First-principles data

Crystal & Symmetry & System & Method & Remark & Result \\
\hline
Co2 Pt3 & R$\bar{3}$m, #166 & - & r2SCAN & - & near-Fermi-level density of states (DOS, window half-width ≈ 0.2 eV) 0.993 states/eV per atom; degree of spin polarisation around E$_{F}$ -41.62 %; largest local spin magnetic moment μ$_{spin}$ 2.069 Bohr magnetons \\
Ni4In2SnSb & Pm & - & HSEsol & - & near-Fermi-level density of states (DOS, window half-width ≈ 0.2 eV) 0.334 states/eV per atom \\
Ga4 Pd3 Pt1 Sr2 & P$\bar{4}$m2, #115 & - & LDA & - & near-Fermi-level density of states (DOS, window half-width ≈ 0.2 eV) 0.586 states/eV per atom \\
γ′-NbCo$_{3}$ & - & +1.6% [001] uniaxial strain & WC & - & near-Fermi-level density of states (DOS, window half-width ≈ 0.2 eV) 1.003 states/eV per atom; ⟨v$_{F}$⟩ 2.587 10⁵ m/s \\
C1 Si1 Ti1 V1 & P$\bar{3}$m1, #164 & -1.6% [0001] uniaxial strain & LDA & - & near-Fermi-level density of states (DOS, window half-width ≈ 0.2 eV) 0.446 states/eV per atom \\
Hf1 Mg2 Pb1 & P4/mmm, #123 & applied [100]–[001] shear of +2.25% & HSE06 & - & near-Fermi-level density of states (DOS, window half-width ≈ 0.2 eV) 0.353 states/eV per atom; ⟨v$_{F}$⟩ 7.242 10⁵ m/s; energy difference ΔE with respect to the unstrained lattice 1.744 meV per atom; shear stress τ 1.115 GPa \\
Co1 Ru4 Zr5 & P4/mmm, #123 & under an applied pressure of 9 GPa & MS0 & doubtful & near-Fermi-level density of states (DOS, window half-width ≈ 0.2 eV) 0.373 states/eV per atom \\
Mo4 Ti3 & I4/mmm, #139 & -0.8% (001) biaxial strain & HSE06 & - & near-Fermi-level density of states (DOS, window half-width ≈ 0.2 eV) 0.744 states/eV per atom; energy difference ΔE with respect to the unstrained lattice 2.096 meV per atom; average in-plane stress (σ$_{xx}$ + σ$_{yy}$)/2 (tensile > 0) -2.953 GPa \\
NbVRu3Si2 & R3m & +2% biaxial strain in the (0001) plane & AM05 & - & near-Fermi-level density of states (DOS, window half-width ≈ 0.2 eV) 0.118 states/eV per atom \\
MoCr4Al & F-43m & -0.75% uniaxial strain along [110] & HSE06 & - & near-Fermi-level density of states (DOS, window half-width ≈ 0.2 eV) 0.393 states/eV per atom; energy difference ΔE with respect to the unstrained lattice 0.712 meV per atom; uniaxial stress σ (positive in tension) -2.404 GPa \\
Pt4NiAl2Si3 & Amm2 & - & HSE06 & doubtful & near-Fermi-level density of states (DOS, window half-width ≈ 0.2 eV) 0.232 states/eV per atom \\
F6 Ir1 Zn1 & R$\bar{3}$, #148 & - & vdW-DF-C09 & - & near-Fermi-level density of states (DOS, window half-width ≈ 0.2 eV) 0.846 states/eV per atom; degree of spin polarisation around E$_{F}$ -94.93 %; largest local spin magnetic moment μ$_{spin}$ 0.646 Bohr magnetons \\
VBiO3 & Pm-3m & - & SCAN & not the ground state & near-Fermi-level density of states (DOS, window half-width ≈ 0.2 eV) 0.721 states/eV per atom; degree of spin polarisation around E$_{F}$ 77.83 %; largest local spin magnetic moment μ$_{spin}$ 1.579 Bohr magnetons \\
Mn5Ni & Amm2 & +3% uniaxial strain along [010] & LDA & - & near-Fermi-level density of states (DOS, window half-width ≈ 0.2 eV) 1.316 states/eV per atom \\
Mg4HgTe5 & R-3m & - & BLYP & - & near-Fermi-level density of states (DOS, window half-width ≈ 0.2 eV) 0.211 states/eV per atom \\
Al5 Ge1 Pt4 & Cmmm, #65 & at the lattice parameters of Ru$_{4}$Al$_{5}$Ge & rMS-RPBEl & - & near-Fermi-level density of states (DOS, window half-width ≈ 0.2 eV) 0.252 states/eV per atom \\